Calculated properties

OH-terminated amorphous SiO₂ (4.1 OH nm⁻²), reaction O-H* + Hf(NEtMe)4 → O-Hf(NEtMe)3* + HNEtMe (Hf(NEtMe)4 = tetrakis(ethylmethylamido)hafnium) at a full inhibitor layer of bis(dimethylamino)dimethylsilane (bound by SiMe2(NMe2)2 + H* → SiC4H12N* + C2H7N; 2.1 per nm²), less one molecule per cell,, 1.45 nm² supercell, gas pressure 10 Pa by transition-state theory on HSE06-D3(BJ)//r2SCAN+rVV10 (remark: not checked against measurements; one patch of a glass that a learned potential made; the reference layer relaxed to a lower form; the slab has a lower form; with estimated vibrations) → common logarithm of the net per-site reaction rate in s⁻¹ at 150 °C, competition from other reactions ignored 4.0, common logarithm of the net per-site reaction rate in s⁻¹ at 250 °C, competition from other reactions ignored 3.0, common logarithm of the net per-site reaction rate in s⁻¹ at 350 °C, competition from other reactions ignored 2.0